{"formula": "gas-phase formation of HfH3Cl and AlH2Cl from HfH2Cl2 and AlH3 via ligand exchange", "xc": "collision-limit rate theory on ωB97M-V//ωB97X-D3(BJ)", "remark": "not checked against measurements; no saddle was found, and the real rate may be far lower; the pair may be trapped as a complex", "decadic logarithm of an upper limit on the probability that a collision results in reaction at 100 °C in the high-pressure limit": -7.1, "decadic logarithm of an upper limit on the probability that a collision results in reaction at 200 °C in the high-pressure limit": -5.5, "decadic logarithm of an upper limit on the probability that a collision results in reaction at 300 °C in the high-pressure limit": -4.5, "decadic logarithm of an upper limit on the probability that a collision results in reaction at 400 °C in the high-pressure limit": -3.7}
{"formula": "gas-phase formation of Ti(CH3)3F and Al(CH3)2F from Ti(CH3)2F2 and Al(CH3)3 via ligand exchange", "xc": "collision-limit rate theory on ωB97M-V//ωB97X-D3(BJ)", "remark": "not checked against measurements; no saddle was found, and the real rate may be far lower", "decadic logarithm of an upper limit on the probability that a collision results in reaction at 100 °C in the high-pressure limit": -2.0, "decadic logarithm of an upper limit on the probability that a collision results in reaction at 200 °C in the high-pressure limit": -1.4, "decadic logarithm of an upper limit on the probability that a collision results in reaction at 300 °C in the high-pressure limit": -1.1, "decadic logarithm of an upper limit on the probability that a collision results in reaction at 400 °C in the high-pressure limit": -0.8}
{"formula": "protonolysis reaction In(CH3O)2Cl(g) + CH3OH(g) → In(CH3O)3(g) + HCl(g)", "xc": "collision-limit rate theory on ωB97M-V//ωB97X-D3(BJ)", "remark": "this method missed its lab check on rates; no saddle was found, and the real rate may be far lower", "decadic logarithm of an upper limit on the probability that a collision results in reaction at 100 °C in the high-pressure limit": -14.2, "decadic logarithm of an upper limit on the probability that a collision results in reaction at 200 °C in the high-pressure limit": -11.5, "decadic logarithm of an upper limit on the probability that a collision results in reaction at 300 °C in the high-pressure limit": -9.8, "decadic logarithm of an upper limit on the probability that a collision results in reaction at 400 °C in the high-pressure limit": -8.5}
{"formula": "gas-phase formation of Ti(CH3)4 and Al(CH3)2I from Ti(CH3)3I and Al(CH3)3 via ligand exchange", "xc": "collision-limit rate theory on ωB97M-V//ωB97X-D3(BJ)", "remark": "not checked against measurements; no saddle was found, and the real rate may be far lower", "decadic logarithm of an upper limit on the probability that a collision results in reaction at 100 °C in the high-pressure limit": -3.6, "decadic logarithm of an upper limit on the probability that a collision results in reaction at 200 °C in the high-pressure limit": -2.8, "decadic logarithm of an upper limit on the probability that a collision results in reaction at 300 °C in the high-pressure limit": -2.3, "decadic logarithm of an upper limit on the probability that a collision results in reaction at 400 °C in the high-pressure limit": -2.0}
{"formula": "protonolysis reaction Pt(NH2)Cl(CO)2(g) + NH3(g) → Pt(NH2)2(CO)2(g) + HCl(g)", "xc": "collision-limit rate theory on ωB97M-V//ωB97X-D3(BJ)", "remark": "this method missed its lab check on rates; no saddle was found, and the real rate may be far lower", "decadic logarithm of an upper limit on the probability that a collision results in reaction at 100 °C in the high-pressure limit": -13.6, "decadic logarithm of an upper limit on the probability that a collision results in reaction at 200 °C in the high-pressure limit": -10.8, "decadic logarithm of an upper limit on the probability that a collision results in reaction at 300 °C in the high-pressure limit": -9.0, "decadic logarithm of an upper limit on the probability that a collision results in reaction at 400 °C in the high-pressure limit": -7.7}
{"formula": "the gas-phase ligand exchange Ga(C2H5)2(CH3) + Al(CH3)3 → Ga(C2H5)(CH3)2 + Al(C2H5)(CH3)2", "xc": "collision-limit rate theory on ωB97M-V//ωB97X-D3(BJ)", "remark": "not checked against measurements; no saddle was found, and the real rate may be far lower", "decadic logarithm of an upper limit on the probability that a collision results in reaction at 100 °C in the high-pressure limit": -0.1, "decadic logarithm of an upper limit on the probability that a collision results in reaction at 200 °C in the high-pressure limit": -0.1, "decadic logarithm of an upper limit on the probability that a collision results in reaction at 300 °C in the high-pressure limit": -0.1, "decadic logarithm of an upper limit on the probability that a collision results in reaction at 400 °C in the high-pressure limit": -0.1}
{"formula": "protonolysis reaction Al(OH)2F(g) + H2O(g) → Al(OH)3(g) + HF(g)", "xc": "collision-limit rate theory on ωB97M-V//ωB97X-D3(BJ)", "remark": "this method missed its lab check on rates; no saddle was found, and the real rate may be far lower", "decadic logarithm of an upper limit on the probability that a collision results in reaction at 100 °C in the high-pressure limit": -7.2, "decadic logarithm of an upper limit on the probability that a collision results in reaction at 200 °C in the high-pressure limit": -5.8, "decadic logarithm of an upper limit on the probability that a collision results in reaction at 300 °C in the high-pressure limit": -4.9, "decadic logarithm of an upper limit on the probability that a collision results in reaction at 400 °C in the high-pressure limit": -4.3}